## hexagonal RuIr₂Si₂ (P6̄m2)
r2SCAN meta-GGA results
density: 12.18 g/cm^3
formation energy with respect to competing phases: 432 meV per atom
cohesive energy per atom: 6.16 eV per atom
DOS at E_F: 0.54 per eV per atom

## Cu (copper)
r2SCAN meta-GGA results
density: 9.23 g/cm^3
formation energy with respect to competing phases: 0 meV per atom
cohesive energy per atom: 3.89 eV per atom
DOS at E_F: 0.28 per eV per atom
expt.: density = 8.93 g/cm³ (cubic, 298 K), cohesive energy = 3.5 eV per atom (approximate value)